tin cluster containing 5 atoms on alpha-cristobalite SiO2(101), single silanol density 4.9 per nm², most stable structure located, not reacted with the substrate / rev-vdW-DF2 (remark: the same calculation in r2SCAN+rVV10 missed its lab check; the program warned about an electronic state) / cohesive energy per atom of the adsorbed cluster, including its bonding to the surface, vs. free atoms (positive = bound): 2.59 eV
gas-phase reaction BMe(NMe2)2 → BMe(NMe2) + NMe2 / ωB97M-V//PBE0-D3(BJ) (remark: not checked against measurements) / bond-breaking enthalpy at 298 K: 460.0 kJ/mol / Gibbs free energy change of the reaction at 298 K and 1 bar: 400 kJ/mol / Gibbs free energy change of the reaction at 500 K and 1 bar: 360 kJ/mol / Gibbs free energy change of the reaction at 700 K and 1 bar: 321 kJ/mol
InGaZnO4 in the amorphous phase, O atom (bonded to 1 In and 2 Ga; 3.85 Å from the defect) at interstitial H (charge +1; as a hydroxyl; nearest metals In at 2.5 Å, In at 2.7 Å, Ga at 2.7 Å, Ga at 2.9 Å and In at 3.1 Å) / LAK on r²SCAN geometries (remark: such values missed their lab check; a learned potential made the glass) / ¹⁷O quadrupolar coupling constant C_Q: 4.49 MHz
gas-phase reaction MoOF4 + SiH(OSiH3)3 → MoO(Si(OSiH3)3)F3 + HF, second reactant: a molecular model of a hydride; surface modeled: silica / ωB97X-D3(BJ) (remark: another of the model's groups binds in the highest saddle, which may lie too low) / Δ‡S at 298 K and 1 bar (singlet PES, referenced to separated reactants): -194.7 J/(mol K) / change in zero-point energy on going from the free reactants to the singlet transition state: -1.8 kJ/mol